At the DFT-PBEsol level, BaSrCrNbO6 [F-43m] (remark: not the ground state; doubtful) shows a hole mass (harmonic mean over directions) of 2.576 m_e.